| Crystal | Symmetry | Theory | Remark | Result |
|---|---|---|---|---|
| MgPb3TeS2Se | P1 | HSE | doubtful: it includes the strain energy of another functional's geometry | ΔH_mix relative to MgPb3S3Se (Cm) and MgPb3Te3Se (Cm) 39.28 meV atom⁻¹ |
| Sc2RuZn4 | P4/nmm | r²SCAN+SOC | - | density of electronic states g(E) within roughly 0.4 eV on either side of the Fermi level 0.246 states/eV per atom |